Computed values

Q: What does PBEsol give for Fe4CoAl5 (P4/mmm)?
A: The mean density of states in a window of roughly ±0.4 eV centred on EF is 0.980 states/eV per atom, the spin polarization near EF is -52.95 % and the largest atomic spin magnetic moment is 0.767 μB.

Q: What does r2SCAN give for La₂Ru₃Fe (R-3m, No. 166)?
A: The mean density of states in a window of roughly ±0.4 eV centred on EF is 0.942 states/eV per atom, the spin polarization near EF is -17.76 % and the largest atomic spin magnetic moment is 2.815 μB.

Q: What does vdW-DF-cx give for IrCoZn6 (Pmm2)?
A: The mean density of states in a window of roughly ±0.4 eV centred on EF is 0.428 states/eV per atom.

Task: estimate the HSE06 result for a neutral aluminum monovacancy (V_Al) in TiAlN (I-4m2, No. 119) (30 atoms per supercell) (remark: doubtful: the average over energy may be far from the value at the Fermi level itself, and can even change the other way).
Answer: mean density of states in a window of roughly ±0.4 eV centred on EF 0.386 states/eV per atom

Task: estimate the r2SCAN result for a sulfur atom occupying a selenium lattice site (S_Se) in ordered ZrSiTe₀.₅Se₀.₅ (P4mm, No. 99) (doped with 12.5% sulfur).
Answer: mean density of states in a window of roughly ±0.4 eV centred on EF 0.179 states/eV per atom

Task: estimate the r²SCAN+SOC result for a niobium atom occupying a tantalum lattice site (Nb_Ta) in TaNi₉Sb₂ (P4/mmm, No. 123) (substitution level 1/4).
Answer: mean density of states in a window of roughly ±0.4 eV centred on EF 0.646 states/eV per atom

Q: What does PBEsol+D3(BJ) give for Ba₂CaLaTe₄ (P2/m, No. 10)?
A: The mean density of states in a window of roughly ±0.4 eV centred on EF is 0.364 states/eV per atom.

Task: estimate the rVV10 result for Pt₂PdTeSe₅ (Cm, No. 8).
Answer: mean density of states in a window of roughly ±0.4 eV centred on EF 0.350 states/eV per atom and energy relative to the composition-weighted average of Pt₂PdTe₆ and Pt₂PdSe₆ in their P-31m forms 6.354 meV per atom